DFT results

Li1 Lu1 Se1 Te1 [R3m, #160]
functional: r²SCAN
volume: 25.0 A^3/atom